Calculated properties

Crystal, Space group, System, Method, Remark, Result
La2YAlO6, C2/m, -, SevenNet-0 (machine-learned potential), -, average volume per atom 13 Å^3/atom
AgIn3, P4/mmm, -, DFT (PBEsol), -, calculated band gap 0.0 eV
InGaAl2O6, Cm, -0.75% biaxial strain in the (010) plane, MACE-MPA-0 (machine-learned potential), -, elastic strain energy 1.231 meV/atom; average in-plane stress (tensile positive) -2.389 GPa
La2IrSn4, Amm2, +3% biaxial strain in the (010) plane, SevenNet-0 (machine-learned potential), -, average volume per atom 28 Å^3/atom
CoAgNi, P3m1, -0.75% uniaxial strain along [0001], rev-vdW-DF2, doubtful, calculated band gap 0.0 eV
ZrNi4Zn, F-43m, +1.6% uniaxial strain along [001], DFT-LDA, -, average volume per atom 12 Å^3/atom
Sr2HfSnO6, Fm-3m, -, r2SCAN meta-GGA, -, calculated minimum direct band gap 4.859 eV
Sn3Si5Ge8, Cm, Cm order with 46% unlike pairs, DFT (PBE), -, total energy with respect to the Cm configuration with 50% unlike-atom pairs 15.61 meV/atom
KCr3O8, C2/m, -, DFT (PBE), doubtful, hole eff. mass (directional harmonic avg.) 2.540 mₑ
LaBa2NbO6, Amm2, -, HSE06@PBE, -, calculated minimum direct band gap 4.313 eV
O3I, -, isolated sheet, HSE06@PBE, -, calculated band gap 3.4 eV
Sc2FeAl3, R-3m, -, DFT (PBE), -, average volume per atom 17 Å^3/atom